DFT results

[DFT (PBEsol)] WMoO6 [Pmm2]: longest distance from W to its first shell of neighbours = 1.900 Å
[DFT (PBEsol)] WTiO4 [Imm2], +2.4% biaxial strain in the (001) plane: longest distance from W to its first shell of neighbours = 2.047 Å, strain normal to the (001) plane = -4.809 %
[DFT (PBE)] Nb3W3C5 [Cm], +0.8% uniaxial strain along [100]: longest distance from W to its first shell of neighbours = 2.220 Å, mean transverse strain = -0.208 %
[DFT (PBEsol)] Ta2WMoAl12 [Pmmm]: longest distance from W to its first shell of neighbours = 2.812 Å
[DFT (PBEsol)] W2MoO9 [Cmmm], +1% biaxial strain in the (001) plane: longest distance from W to its first shell of neighbours = 1.922 Å, strain normal to the (001) plane = -0.112 %
[r²SCAN+D3(BJ)] Nb2WMoSe8 [Pmm2], -1.5% uniaxial strain along [001]: longest distance from W to its first shell of neighbours = 2.554 Å, mean transverse strain = 0.296 %
[r2SCAN meta-GGA] WCS [C2/m], at 10 GPa: longest distance from W to its first shell of neighbours = 2.172 Å, change in volume = -3.800 %
[PBE+D3(BJ)] NbW2MoS8 [Imm2]: longest distance from W to its first shell of neighbours = 2.414 Å
[r2SCAN meta-GGA] Zn6MoWN8 [Pm], +1.5% biaxial strain in the (010) plane: longest distance from W to its first shell of neighbours = 1.887 Å, strain normal to the (010) plane = -1.296 %
[DFT (PBE)] NbWMo6 [Pmmm], +2.4% uniaxial strain along [100]: longest distance from W to its first shell of neighbours = 2.768 Å, mean transverse strain = -0.570 %
[PBE+D3(BJ)] WMoSe4 [Pmma], -2% biaxial strain in the (100) plane: longest distance from W to its first shell of neighbours = 2.521 Å, strain normal to the (100) plane = 0.811 %
[r2SCAN meta-GGA] HfWO5 [Pmn21], -1.5% uniaxial strain along [001]: longest distance from W to its first shell of neighbours = 2.180 Å, mean transverse strain = 0.479 %
[DFT (PBEsol)] NiWO4 [P2/c], -0.75% uniaxial strain along [001]: longest distance from W to its first shell of neighbours = 2.105 Å, mean transverse strain = 0.244 %
[DFT (PBEsol)] WMoSi4 [C2/m], -2% uniaxial strain along [100]: longest distance from W to its first shell of neighbours = 2.615 Å, mean transverse strain = 0.367 %
[DFT-LDA] Sb2WO6 [Aea2]: longest distance from W to its first shell of neighbours = 2.051 Å
[DFT (PBEsol)] W4Mo3 [C2/m], +1.5% uniaxial strain along [001]: longest distance from W to its first shell of neighbours = 2.757 Å, mean transverse strain = -0.453 %